Simulation summary

Formula  Symmetry  Case  Theory  a [Å]  c [Å]  ρ [g/cm³]  Mean nearest-neighbor separation [Å]
NaAgZnO2 (sodium silver zinc oxide)  I4mm, tetragonal  at 7.5 GPa  DFT-PBEsol  3.271  12.01  5.897  1.959